{"compound": "molybdenum(IV) sulfide", "space_group": "P63/mmc", "method": "PBEsol, with HSE06's band energies", "acoustic phonons' share of the holes' resistance, to the nearest 5% [%]": 80, "momentum relaxation time of holes [fs]": 170, "hole mobility along c, where the crystal is tetragonal, trigonal or hexagonal [cm²/(V s)]": 250, "hole mobility from full matrix elements, along the best axis [cm²/(V s)]": 550, "size of the Seebeck coefficient with 10¹⁸ holes per cm³, by that model [μV/K]": 390, "holes' density-of-states mass on HSE06's bands [mₑ]": 0.63}